1. HfS2 (P-3m1) with P on 5.56% of the S sites (1.7×10²¹ cm⁻³), bulk layered structure, periodically repeated neutral impurities, r2SCAN+rVV10 lattice of the pure host, spin-orbit coupling not included: r2SCAN on r2SCAN+rVV10 geometries (remark: not checked against measurements; its carriers are neither clearly free nor bound) band velocity relative to the undoped band's (corrected for the array's band folding, valence band, at the level that one hole per dopant would reach) 1, spectral weight kept by the unfolded band (valence band, at the level that one hole per dopant would reach) 67 %, share of the band on P (valence band, at the level that one hole per dopant would reach) 23 %, share of the band on the replaced atom before doping (valence band, at the level that one hole per dopant would reach) 5.1 %
2. HCOOH* → COOH* + H* on acac-precovered Mo(110) (2.3 acac/nm²), 1.75 nm² cell, acac: acetylacetonate: RPBE//rev-vdW-DF2 (remark: the layer has a lower arrangement that the search missed; the saddle is mainly another motion than the bond's breaking) reverse activation barrier from the separately adsorbed products 0.55 eV
3. an O vacancy near the interface of amorphous SiO2 on amorphous InGaZnO4 (model 2), 0.5 Å into the amorphous InGaZnO4 from interface 1: TASK (remark: one site in one model; one charge is only metastable; the glass itself may hold the carrier; includes a wider rearrangement of the stack; the carrier is trapped on other atoms nearby; the same calculation in HSE06 missed its lab check) transition level above valence band of amorphous InGaZnO4 (0/-1) 2.71 eV
4. polar orthorhombic (Pca21) Hf0.75Zr0.25O2 with Si on 6.25% of the cation sites, unstressed, one Hf23Zr7Si2O64 SQS, +P to −P along the lowest unconstrained path located, 32 f.u. switched: HSE06 on r2SCAN+rVV10 geometries (remark: not checked against measurements; the path passes a structure below both polar states) switching barrier 2.9 meV per formula unit
5. antipolar orthorhombic (Pbca) ZrO2 with Ba on 3.12% of the cation sites and Nb on 6.25% of the cation sites, stress-free, one quasi-random Zr29Nb2BaO64 cell: r2SCAN+rVV10 volume per cation site 33.93 Å³
6. Pt interstitial within a freestanding 2H-MoTe2 monolayer: HSE06 hybrid DFT (remark: such sites, shapes and spins missed their lab check) distance from the Pt atom to its nearest neighbour, Te (charge +2) 2.57 Å, Bader charge of the Pt atom (charge +2) -0.69 e, net spin moment (charge +1) 1 μB, distance from the Pt atom to its nearest neighbour, Te (charge +1) 2.56 Å, Bader charge of the Pt atom (charge +1) -0.71 e, distance from the Pt atom to its nearest neighbour, Te (charge 0) 2.56 Å
7. substitutional Ag on Ti sites at the (113) twin boundary of C54-TiSi2, substituted atom: Ti, distance to boundary plane: 2.0 Å, area per solute: 0.72 nm², axis convention: a < b < c: r2SCAN meta-GGA (remark: not checked against measurements) segregation energy from a substitutional site in bulk TiSi2 (negative if bound) -0.35 eV
8. theta-alumina, magnesium replacing aluminum (Mg_Al), charge 0, spin 1/2, on the Al site with 6 O at a mean 1.93 Å, about C1 symmetry, nucleus: Al with 6 O at 1.87 to 1.96 Å, 1.96 Å from the atom with the most spin: HSE06 hybrid DFT (remark: HSE06, which gave the structure, may spread the hole too far; the isotropic part lacks core polarization) principal ²⁷Al hyperfine value (smallest in size) -13.2 MHz, principal ²⁷Al hyperfine value (middle in size) -16.3 MHz, principal ²⁷Al hyperfine value (largest in size) -16.4 MHz
9. aqueous conversion of [VF(OH)3(H2O)]⁻ (trigonal bipyramidal, triplet) to [VF(OH)3]⁻ (tetrahedral, triplet), balanced with H2O(l): LC-ωPBE-D3(BJ)/SMD//B3LYP-D4 with no outer waters (remark: not checked against measurements) standard Gibbs energy change at 25 °C 15.4 kJ/mol
10. single Nb adatom on the Rh(111) surface: RPBE (remark: the same calculation in r2SCAN+rVV10 missed its lab check on barriers) hopping diffusion barrier in the easiest direction 0.362 eV
11. beta-Ga2O3 (C2/m), Hf on Ga's site next to Li on Ga's site, charge 0, spin 1/2, on the Ga site with 6 O at a mean 2.00 Å and the Ga site with 6 O at a mean 2.00 Å, about C1 symmetry, nucleus: Ga with 4 O at 1.81 to 1.90 Å, 1.9 Å from the atom with the most spin: r2SCAN on HSE06 geometries quadrupole coupling eQVzz/h of ⁶⁹Ga 20.7 MHz, net spin on the atom (in its Voronoi cell) -0.006 electrons
12. cleavage of SiHCl3* into SiHCl2* + Cl* on a TaSi2(10-12) slab terminated by Si and pre-covered by 7.9 CH3O per nm², 1.53 nm² surface supercell: harmonic transition-state theory on RPBE//rev-vdW-DF2 (remark: the layer has a lower arrangement that the search missed; the surface itself rearranges; counts from the reactant's rearranged layer; the top may be too high, as its layer is in a higher form than the reactant's; the search may have missed a lower arrangement of the layer; may include a further rebuilding of the surface; the barrier may be too low, as DFT didn't follow the whole path) log10 of the reaction probability per collision from the gas (300 °C, if the layer doesn't block it) -20.9